Simulation summary

At the r2SCAN on HSE06 geometries level, Fe on a lattice site in c-Si (charge +1, spin 3/2, about Cs symmetry, nucleus: Si with 4 Si at 2.32 to 2.36 Å, 3.95 Å from the atom with the most spin, mean of 2 alike) (remark: not fully relaxed; another electronic state than HSE06's; may be spin-contaminated; sensitive to the k-mesh; the isotropic part lacks core polarization) shows an isotropic HFCC of ²⁹Si of -6.79 MHz and a ²⁹Si anisotropic hyperfine parameter b (with A∥ = a + 2b) of -1.59 MHz.